formula, space group, system, method, remark, ionization energy [eV]
ZrTiO4(010) surface, P2/c, "terminated by 2 O over Zr, from the bulk band edges", r²SCAN, -, 8.18
VSbO5(110) surface, C2/c, "terminated by O (out of VO) over V (out of VO) and O, from the bulk band edges", HSE, -, 10.72
MgZnTeSe(10-14) surface, R3m, "terminated by Zn over TeSe, from the bulk band edges", HSE, -, 5.59
chalcopyrite CdGeAs2(110) surface, -, "terminated by As over CdGe, from the bulk band edges", r2SCAN+rVV10, -, 4.97
LiGaCl4(001) surface, P2_1/c, "terminated by 2 Cl over Li, from the bulk band edges", HSE, -, 8.84
OsSbS(001) surface, P2_1/c, "terminated by Sb over S, from the bulk band edges", r²SCAN, -, 4.92
orthorhombic BaVS3(010) surface, Cmc2_1, "terminated by S over Ba, from the bulk band edges", r²SCAN, -, 3.98
Cu3Ti2Ta2O12(001) surface, C2/m, "terminated by 2 O over O, from the bulk band edges", HSE, -, 8.18
monoclinic SiP2O7(100) surface, -, "terminated by 2 O over O and O, from the bulk band edges", r²SCAN, -, 9.36
BN(010) surface, Fmm2, "terminated by BN over BN, from the bulk band edges", HSE, -, 6.37
AlVMoO7(010) surface, Pnma, "terminated by 2 O over AlVMoO3, from the bulk band edges", r²SCAN, -, 8.86
LaPtO3(010) surface, Pbcm, "terminated by LaO2 over Pt, from the bulk band edges", HSE, -, 5.89
LiLa2IrO6(001) surface, P2_1/c, "terminated by La2O2 over 2 O, from the bulk band edges", r²SCAN, -, 3.35
C14H16CdN2O6S(010) surface, C2/c, "terminated by 2 H (out of H2S) over 2 C (out of C6H4O4), 2 H, a half layer of C, 2 H, C4H4O4 (out of C6H4O4), S (out of H2S) and C2N2, from the bulk band edges", HSE, -, 5.34
MoF3(10-14) surface, R-3c, "terminated by F over MoF, from the bulk band edges", HSE, -, 7.25
Lu2ZnO4(311) surface, C2/m, "terminated by 2 Lu over ZnO4, from the bulk band edges", r²SCAN, -, 5.30
CsSCN, Pnma, "(100) surface, ending in S over CsC, from the bulk band edges", HSE, -, 6.28
Ba3CdTa2O9(0001) surface, P-3m1, "terminated by a half layer of Cd over Ba, from the bulk band edges", r²SCAN, -, 4.16
TiFeRhAl(110) surface, F-43m, "terminated by TiFeRhAl over TiFeRhAl, from the bulk band edges", HSE, -, 4.62
baddeleyite-type TaON(100) surface, -, "terminated by O over Ta, from the bulk band edges", r²SCAN, -, 7.30
AgSiTeO6(110) surface, C2/c, "terminated by Si over 2 O (out of TeO2), O, O, Te (out of TeO2) and Ag2O4, from the bulk band edges", HSE, -, 7.22
La2O2Te(101) surface, I4/mmm, "terminated by La over O, from the bulk band edges", HSE, -, 3.04
Ba2Mn2OSe2F2(101) surface, I4/mmm, "terminated by Ba over F, from the bulk band edges", r²SCAN, -, 2.52
YOF(201) surface, Pnma, "terminated by OF over O, from the bulk band edges", HSE, -, 7.62
CdSbS2Br(001) surface, C2/m, "terminated by Br over Cd, from the bulk band edges", r²SCAN, -, 6.97
Bi2Ge2O7, C2/m, "(010) surface, ending in Bi over 2 O, from the bulk band edges", HSE, -, 6.07
Ag2CuAsO4(112) surface, P1, "terminated by a half layer of O over O, O and O, from the bulk band edges", HSE, -, 6.24
NH4K5Zn4Sn5S17, I-4m2, "(100) surface, ending in S over 2 K, Sn and ZnS5, from the bulk band edges", HSE, -, 5.51
Tm2OS2(100) surface, P2_1/c, "terminated by S over Tm, from the bulk band edges", HSE, 4f levels left out, 5.75
Sr6Ni5O15(11-20) surface, R32, "terminated by 2 Sr over SrO2, from the bulk band edges", HSE, -, 4.13
NaNd2IrO6, P21/c, "(001) surface, ending in NdO over NdO, from the bulk band edges", r²SCAN, 4f levels left out, 3.39
ZnBe2Se3(33-1) surface, Cc, "terminated by ZnBe2Se2 over Se, from the bulk band edges", r²SCAN, -, 6.08